Computed values

compound & space group & functional & density of states N(E) averaged over approximately E$_F$ ± 0.4 eV [states/eV per atom] \\
\hline
Ga$_3$AlSb$_3$N & Pmm2 & PBEsol & 0.164 \\
SrAl$_2$PtPb & Fmm2 & PBEsol & 0.348 \\